Relaxed structures from a DFT study of BCl3 adsorbed on hydroxylated monoclinic ZrO2(001), with 7.5 bridging OH per nm²

They can include metastable forms and reference structures, such as a clean host or a free molecule. Learned potentials proposed many of the starting structures, and made any amorphous part.

A slab (BCl3H16O72Zr32), relaxed in r2SCAN+rVV10 with the first 36 atoms held:
124
Lattice="10.2553 0 0 0 10.4642 0 0 0 33" pbc="T T F"
H 3.344 1.965 5.001
H 8.471 1.965 5.001
H 3.344 7.197 5
H 8.47 7.197 5.002
O 3.894 1.322 5.456
O 9.021 1.323 5.457
O 3.893 6.554 5.456
O 9.021 6.554 5.457
H 0.603 0.282 5.557
H 5.73 0.278 5.562
H 0.602 5.511 5.561
H 5.73 5.51 5.561
O 4.349 3.903 5.783
O 9.478 3.904 5.783
O 4.349 9.136 5.783
O 9.477 9.136 5.783
O 1.222 0.825 6.076
O 6.349 0.824 6.078
O 1.222 6.057 6.077
O 6.349 6.056 6.077
Zr 3.026 5.014 6.702
Zr 8.153 5.014 6.702
Zr 3.026 10.246 6.702
Zr 8.154 10.246 6.702
Zr 5.121 2.435 6.93
Zr 10.249 2.435 6.93
Zr 5.122 7.667 6.93
Zr 10.249 7.667 6.93
O 1.74 3.493 7.247
O 6.868 3.492 7.246
O 1.74 8.725 7.247
O 6.868 8.724 7.247
O 3.649 1.244 8.036
O 8.777 1.244 8.037
O 3.649 6.476 8.036
O 8.777 6.476 8.037
O 4.066 3.928 8.342
O 9.201 3.926 8.337
O 4.069 9.154 8.331
O 9.197 9.155 8.334
O 0.863 1.636 8.835
O 5.986 1.648 8.849
O 0.866 6.865 8.846
O 5.979 6.882 8.856
Zr 2.491 2.805 9.24
Zr 7.625 2.805 9.239
Zr 2.501 8.029 9.24
Zr 7.626 8.03 9.236
Zr 4.762 0.218 9.665
Zr 9.881 0.225 9.668
Zr 4.756 5.456 9.686
Zr 9.894 5.452 9.681
O 1.314 4.284 10.012
O 6.449 4.305 9.971
O 1.306 9.504 9.988
O 6.449 9.522 9.978
O 3.188 1.336 10.613
O 8.312 1.335 10.626
O 8.318 6.569 10.632
O 3.172 6.569 10.67
O 3.656 3.884 10.924
O 8.793 3.878 10.915
O 3.661 9.099 10.9
O 8.786 9.108 10.918
O 0.415 0.94 11.532
O 5.512 0.899 11.566
O 5.512 6.136 11.587
O 0.406 6.166 11.58
Zr 2.104 10.24 11.838
Zr 2.099 5.001 11.906
Zr 7.225 4.989 11.872
Zr 7.21 10.215 11.872
Zr 4.366 2.435 12.295
Zr 9.477 2.41 12.304
Zr 4.335 7.646 12.338
Zr 9.447 7.646 12.311
O 6.059 3.497 12.614
O 0.902 3.544 12.684
O 0.849 8.818 12.701
O 5.995 8.759 12.665
O 2.781 1.314 13.191
O 7.894 1.284 13.209
O 7.882 6.517 13.224
O 2.721 6.539 13.353
O 3.2 9.236 13.441
O 3.267 4.024 13.519
O 8.363 3.974 13.496
O 8.32 9.199 13.498
O 10.224 1.703 14.261
O 5.074 1.791 14.299
O 5.035 7.018 14.338
O 10.185 7 14.319
Zr 1.733 2.741 14.572
Zr 6.86 2.769 14.581
Zr 6.831 8.013 14.631
Zr 1.651 8.088 14.553
Zr 3.825 0.223 14.806
Zr 8.926 0.205 14.851
Zr 8.917 5.443 14.866
Zr 3.82 5.456 14.944
O 5.685 4.48 15.217
O 0.434 4.292 15.379
O 0.51 9.689 15.435
O 5.691 9.725 15.352
O 2.401 1.209 15.739
O 7.616 1.329 15.779
H 6.241 5.014 15.815
O 7.589 6.553 15.783
H 1.16 10.363 15.75
O 3.059 9.019 15.866
H 6.294 10.302 15.857
O 3.008 3.784 15.969
O 2.215 6.515 15.985
O 8.015 3.905 16.085
O 8.097 9.114 16.072
H 0.851 4.62 16.197
H 8.535 3.265 16.578
H 8.592 8.501 16.621
H 2.898 8.956 16.823
H 2.943 3.653 16.921
B 2.398 6.468 17.376
Cl 4.325 6.124 17.567
Cl 1.461 5.065 18.227
Cl 1.952 7.982 18.363
